[PBE+D3(BJ)] Zr3TaTe8 (P2/m), sheet, 2 layers: electron work function = 4.71 eV
[PBE+D3(BJ)] ZrTe2 (P-3m1, #164), nanosheet, 3 layers: electron work function = 4.90 eV
[vdW-DF-cx] ordered In0.75Ga0.25Se0.75S0.25, lead replacing indium (next to 1 In, 1 S and 2 Se) in a sheet, 8.33% Pb: electron work function = 5.03 eV
[PBEsol] TiCuAl2 (100) (Pmn21, #31), 4.1 Å film: electron work function = 4.40 eV